Simulation summary

PBEsol predicts that BaSr3Ge2Se8 [Pm, #6] (remark: doubtful: the cell and its end members may not have kept one structure) has an energy of mixing from Ba2GeSe4 and Sr2GeSe4 in the P21/m structure of 9.505 meV/atom.